r²SCAN run on Hf4AuGaN2 (space group P-6m2, no. 187), Al(Ga) defect, 1/4 substitution finished: density of states N(E) averaged over approximately E_F ± 0.4 eV = 0.337 states/eV per atom
GGA-PBEsol run on Hf6PdAs2 (space group P31m, no. 157), Hf(i)⁰ defect, 27-site supercell, all Δμ = 0 relative to the elemental phases finished: E_form = 3.8 eV
r²SCAN run on Nb2WMo8 (space group C2/m, no. 12), (110) surface plane, film 9.3 angstroms in thickness finished: surface energy σ = 3.4 J/m²
EAM (force field) run on WMo8 (space group I4/mmm, no. 139) finished: bulk modulus K = 274 GPa
r²SCAN run on M-gadolinium orthoniobate, (110) surface plane, film 4.8 angstroms in thickness finished: net magnetization = 1.2 μB/atom
GGA-PBEsol run on RhCu5 (space group P4/mmm, no. 123), (110) surface plane, film 3.7 angstroms in thickness finished: E_vac − E_F = 4.9 eV
GGA-PBEsol run on CaAlSi (space group I4_1md, no. 109) finished: bulk modulus K = 64 GPa
GGA-PBEsol run on ScCoGe (space group P-62m, no. 189), (10-10) surface plane, film 22.0 angstroms in thickness finished: surface energy σ = 2.2 J/m²
r²SCAN+D3(BJ)-ATM run on La2SeF2Cl2 (space group R-3m, no. 166), Se(i)⁰ defect, 28-site supercell, all Δμ = 0 relative to the elemental phases finished: E_form = 2.1 eV
HSE12 run on MgZnO2 (space group Pmma, no. 51), (100) surface plane, film 6.4 angstroms in thickness finished: conduction band minimum below the vacuum level = 2.0 eV
r²SCAN run on TaW4 (space group I4/m, no. 87), W(Ta)⁰ defect, Ta-rich environment, 25 atoms per supercell finished: E_form = 0.4 eV
HSE run on τ-MnAl (space group P4/mmm) finished: density of states N(E) averaged over approximately E_F ± 0.4 eV = 0.396 states/eV per atom, spin polarization around the Fermi energy = -46.78 %, largest on-site spin moment = 3.667 μB [measured: MnAl (τ, P4/mmm): ordered moment 1.94 μB (for Mn)]